Simulation summary

Task: estimate the PBEsol result for Si: silicon with 1 As added and 3 Si removed, in charge state −2, structure 87ce25.
Answer: energy relative to the initial configuration -0.80 eV